First-principles data

## full-Heusler Ru2TiSn, indium substitutional on tin
DFT-HSE06 results
(0/−1) thermodynamic transition level above the valence band edge: 0.00 eV
(0/−1) thermodynamic transition level below the conduction band edge: 0.67 eV

## zincblende MgSe, lithium substitutional on magnesium
r²SCAN+rVV10 with HSE06 band edges results
remark: further charges may be stable
(0/−1) thermodynamic transition level above the valence band edge: 1.25 eV
(0/−1) thermodynamic transition level below the conduction band edge: 2.41 eV

## orthorhombic Mg1 S3 Zn2 [Imm2, No. 44], magnesium vacancy
DFT-HSE06 results
remark: further charges may be stable
(+2/0) thermodynamic transition level above the valence band edge: 0.85 eV
(+2/0) thermodynamic transition level below the conduction band edge: 2.84 eV
(0/−2) thermodynamic transition level above the valence band edge: 1.29 eV
(0/−2) thermodynamic transition level below the conduction band edge: 2.40 eV

## monoclinic As2Se3 [P21/c], interstitial Cu
DD-RSH-CAM results
(+2/+1) thermodynamic transition level above the valence band edge: 0.28 eV
(+2/+1) thermodynamic transition level below the conduction band edge: 1.96 eV
(+1/−1) thermodynamic transition level above the valence band edge: 1.89 eV
(+1/−1) thermodynamic transition level below the conduction band edge: 0.36 eV

## monoclinic Rb2 Sc1 Te4 Y1 [P2/m, No. 10], tellurium vacancy, Wyckoff 2n, x = 0.28, y = 0.5, z = 0.31
DD-RSH-CAM results
remark: further charges may be stable
(+2/+1) thermodynamic transition level above the valence band edge: 1.36 eV
(+2/+1) thermodynamic transition level below the conduction band edge: 0.83 eV

## AgInGeTe4 [I-4], Ge on In's site
DFT-HSE06 results
(+1/0) thermodynamic transition level above the valence band edge: 0.84 eV
(+1/0) thermodynamic transition level below the conduction band edge: 0.50 eV
(0/−1) thermodynamic transition level above the valence band edge: 0.89 eV
(0/−1) thermodynamic transition level below the conduction band edge: 0.45 eV

## monoclinic F8 Nb2 O1 [P2/c, No. 13], native fluorine interstitial
DFT-HSE06 results
(+1/0) thermodynamic transition level above the valence band edge: 1.83 eV
(+1/0) thermodynamic transition level below the conduction band edge: 4.55 eV
(0/−1) thermodynamic transition level above the valence band edge: 2.51 eV
(0/−1) thermodynamic transition level below the conduction band edge: 3.86 eV

## monoclinic As2 La1 [Cc, No. 9], tellurium substitutional on arsenic, Wyckoff position 4a (0.2, 0.38, 0.1)
DFT-HSE06 results
remark: further charges may be stable
(+1/0) thermodynamic transition level above the valence band edge: 1.04 eV
(+1/0) thermodynamic transition level below the conduction band edge: 0.01 eV